Calculated properties

DFT-HSE06 run on LiGaF4 (Cmmm) finished: calculated electronic band gap = 8.05 eV
SCAN run on Ti2Mg (I4/mmm) finished: calculated electronic band gap = 0.00 eV
DFT-HSE06 run on Zr2Sb (P4/nmm) finished: calculated electronic band gap = 0.00 eV
DFT (LDA) run on Sr2RuH6 (Fm-3m), +3% biaxial strain in the (001) plane finished: calculated electronic band gap = 2.06 eV